Simulation summary

## tetragonal CoSc2Mg2 in I4/mmm
SOGGA11 results
density of states within about 0.4 eV of the Fermi level: 0.660 states/eV per atom
spin polarisation near the Fermi level: 0.55 %
largest spin moment on one atom: 0.735 μB